Calculated properties

According to scalar-relativistic PBE0, a neutral Ti atom interacting with a neutral Mo atom in vacuum (zero of energy at infinitely separated atoms, lowest electronic state obtained) (remark: not checked against measurements) has an interaction potential at an internuclear distance of 0.25 Å of 9593.2 eV, an interaction potential at an internuclear distance of 0.3 Å of 6384.4 eV, an interaction potential at an internuclear distance of 0.35 Å of 4298.9 eV, an interaction potential at an internuclear distance of 0.4 Å of 2978.4 eV, an interaction potential at an internuclear distance of 0.45 Å of 2139.2 eV and an interaction potential at an internuclear distance of 0.5 Å of 1572.4 eV.
At the ωB97M-V/SMD//B3LYP-D4 with no outer waters level, [Si(C2H4NO2)(OH)4]− in water (trigonal bipyramidal, singlet, ligand bound by 1 amine N; ligand, in any protonation state: glycinate) shows a HOMO level of -9.844 eV, a LUMO energy (may be a diffuse state) of 0.777 eV, a continuum solvation free energy ΔG_solv of -297.3 kJ/mol and a dipole moment (origin at the center of mass) of 10.86 D.
At the PBEsol level, a single Cu adatom on the Rh(110) surface (remark: the same calculation in r2SCAN+rVV10 missed its lab check on barriers) shows a minimum activation energy for surface diffusion by hopping of 0.536 eV, a hopping diffusion barrier along the second easiest direction of 1.309 eV and an activation energy for adatom exchange with a surface atom of 1.079 eV.
At the transition-state theory on rev-vdW-DF2//r2SCAN+rVV10 level, the reaction Hf(NMe2)4 → C8H23HfN4* + H* (by C-H scission; Hf(NMe2)4 = tetrakis(dimethylamido)hafnium) at a full inhibitor layer of thiophene (bound by thiophene → C4H4S*; 2.7 per nm²) on clean W(110) (1.48 nm² periodic slab, gas held at 10 Pa) (remark: not checked against measurements; with estimated vibrations) shows an Arrhenius activation energy of the surface reaction starting from the adsorbed state at 250 °C of 0.85 eV, a log10 of the first-order rate constant for reaction of the adsorbed species, in s⁻¹, at 250 °C of 0.3, a log10 of the reverse rate constant in s⁻¹ at 250 °C of 9.1 and a log10 of the probability of reaction per gas-surface collision at 250 °C of -11.7.